compound & symmetry & theory & hyperbolic spectral bandwidth Δ(ħω) [eV] & average imaginary part of the interband relative permittivity (800–2500 nm) \\
\hline
Sr$_2$Ni$_2$Zn$_{15}$ & #166 & r2SCAN & 0.00 & 60 \\
Mg2Pd2AgZn5 & P4/mbm & r2SCAN & 0.00 & 61 \\
Sc$_4$Pd$_3$ & #166 & r2SCAN & 0.00 & 38 \\
BaCa$_2$Au$_3$ & #65 & r2SCAN & 0.00 & 18 \\
Mg$_4$NiSb & #71 & r2SCAN & 0.00 & 28 \\
CuZnTe$_2$ & #160 & r2SCAN+rVV10 & 0.00 & 12 \\
TmPt$_2$Si$_2$ & #139 & r2SCAN & 0.00 & 29 \\
SrPdGa2 & R-3m & r2SCAN & 0.25 & 22 \\
PrAuPb & #194 & r2SCAN & 0.00 & 41 \\
LaYNb & #129 & r2SCAN & 0.00 & 46 \\
Ca4GaAl3 & Pmm2 & r2SCAN & 0.54 & 20 \\
Sc$_3$Mg$_2$Cu$_2$ & #65 & r2SCAN & 0.00 & 39 \\
TaCu$_2$Zn$_3$ & #123 & r2SCAN & 0.00 & 31 \\
LaPdCu$_2$Ga$_2$ & #65 & r2SCAN & 0.00 & 29 \\
Ca3Zn4Ga2 & C2/m & r2SCAN & 0.00 & 40 \\
Mg$_2$Zr$_2$Pt$_3$ & #160 & r2SCAN & 0.00 & 48 \\
La$_3$NiSn & #194 & r2SCAN & 0.00 & 36 \\
Sc5Mg4Ag & P4/mmm & r2SCAN & 0.00 & 22 \\
CaLaIn$_2$ & #123 & r2SCAN & 0.00 & 24 \\
BaCu$_2$Sb$_3$ & #139 & r2SCAN+rVV10 & 0.47 & 19 \\
LaPt$_2$Al$_2$ & #129 & r2SCAN & 0.00 & 34 \\
Mg$_4$In$_5$Sn$_2$ & #10 & r2SCAN & 0.00 & 80 \\
ZrZnAl$_4$ & #65 & r2SCAN & 0.00 & 43 \\
Mg$_2$Ag$_2$Zn$_{15}$ & #166 & r2SCAN & 0.00 & 66 \\
PtAlO$_2$ & #194 & r2SCAN & 1.48 & 7.4 \\
BaMgPtAg & #160 & r2SCAN & 0.00 & 29 \\
RbHg2 & Imma & r2SCAN & 0.02 & 10 \\
Mg$_8$PdAg$_2$ & #12 & r2SCAN & 0.00 & 37 \\
Ba$_2$SbSe$_3$ & #71 & r2SCAN+rVV10 & 1.02 & 9.3 \\
Nb$_2$VRh & #131 & r2SCAN & 0.00 & 70 \\
La$_2$NiAl$_{10}$ & #139 & r2SCAN & 0.00 & 41 \\
Mg$_8$Zn$_2$Ga$_3$ & #65 & r2SCAN & 0.00 & 53 \\